DFT results

| formula | symmetry | method | result |
|---|---|---|---|
| nickel zirconium antimonide (Ni2ZrSb) | P6_3/mmc | DFT-r2SCAN | energy of the lowest plasmon mode 15.42 eV; spectral width of the hyperbolic regime 0.02 eV |
| gold indium phosphide (Au4InP10) | R3m | DFT-r2SCAN | energy of the lowest plasmon mode 16.29 eV; spectral width of the hyperbolic regime 0.00 eV |
| Mo6RuGa | Pm-3 | DFT-r2SCAN | energy of the lowest plasmon mode 18.28 eV |
| scandium nickel antimonide (ScNi2Sb2) | P4/nmm | DFT-r2SCAN | energy of the lowest plasmon mode 16.22 eV |
| CaLaNi2 intermetallic | Amm2 | DFT-r2SCAN | energy of the lowest plasmon mode 9.39 eV; spectral width of the hyperbolic regime 0.00 eV |
| Ti4Ni4Si7 | I4/mmm | DFT-r2SCAN | energy of the lowest plasmon mode 19.50 eV; spectral width of the hyperbolic regime 0.00 eV |
| Ta7Mo | C2/m | DFT-r2SCAN | energy of the lowest plasmon mode 20.45 eV |
| ordered Ta2.5Nb0.5Sn | P-4m2 | DFT-r2SCAN | energy of the lowest plasmon mode 18.71 eV; spectral width of the hyperbolic regime 0.00 eV |
| Ce2IrIn8 intermetallic | P4/mmm | DFT-r2SCAN | energy of the lowest plasmon mode 12.06 eV |